{"compound": "β-Si₃N₄(0001) (6.0 NH₂, 6.0 NH per nm²) after NH₂ → Cl exchange at 6.0 per nm²", "system": "one impact of a neutral 25 eV Ar atom, incident along the normal, aimed at a point 0.1 Å from the highest Si atom, on a line that passes 1.00 Å from Cl 1.7 Å above the top and 0.10 Å from Si 0.1 Å below the top, slab at 0 K", "method": "r2SCAN molecular dynamics", "remark": "one trajectory, not a mean", "largest depth attained by Ar along the inward normal from the uppermost host atom (negative above it) [angstrom]": -1.64, "minimum over time of the distance from the projectile to the nearest Cl atom [angstrom]": 1.79, "minimum over time of the distance from the projectile to the nearest H atom [angstrom]": 2.13, "minimum over time of the distance from the projectile to the nearest N atom [angstrom]": 2.26, "minimum over time of the distance from the projectile to the nearest Si atom [angstrom]": 2.43, "maximum recoil energy Er,max of Si slab atoms [eV]": 1.01}